Simulation summary

| Compound | expt. | Functional | Longitudinal speed of sound [km/s] | Transverse speed of sound [km/s] | Debye temperature [K] |
|---|---|---|---|---|---|
| type-II clathrate Na3Si17 | Debye temperature 575 K (type-II clathrate, calorimetric, heat capacity) | revTPSS | 7.87 | 4.50 | 550 |